DFT-r2SCAN predicts that rhombohedral ordered Cd0.2Zn0.8Se (R3m, no. 160) (with the lattice vectors of CdZn4S5) has a mean distance to the nearest neighbour of 2.356 Å and a mean distance from the Se site to its 4 nearest neighbours of 2.379 Å.
PET-MAD-S 1.6 (machine-learned potential) predicts that tetragonal LuGeTe (P4/nmm, no. 129) has an elastic constant C44 of 43.72 GPa, a Poisson's ratio (Hill average) of 0.203, a longitudinal speed of sound in a polycrystal of 3.636 km/s, a transverse speed of sound in a polycrystal of 2.221 km/s and an elastic Debye temperature of 253.5 K.